1. InGaZnO4 (amorphous), Zn atom (neighbours O at 1.93, 1.99, 2.05 and 2.08 Å; H at 1.74 Å; nearest metal Zn at 3.09 Å; 1.74 Å from the defect) at an O vacancy holding two H (charge +1; as two H on metals; the missing O was bonded to 2 In, 1 Ga and 1 Zn; nearest metals In at 2.1 Å, Zn at 2.2 Å, Ga at 2.3 Å, In at 2.7 Å and Zn at 3.1 Å): HSE06 on r²SCAN geometries (remark: a learned potential made the glass; the structure isn't a minimum in HSE06; the isotropic part lacks core polarization; this form is never the stable one in HSE06) isotropic ⁶⁷Zn hyperfine coupling constant -47.8 MHz, ⁶⁷Zn hyperfine principal value (smallest in magnitude) -28.3 MHz, intermediate-magnitude ⁶⁷Zn A-tensor principal component -52.5 MHz, ⁶⁷Zn hyperfine tensor eigenvalue of greatest magnitude -62.5 MHz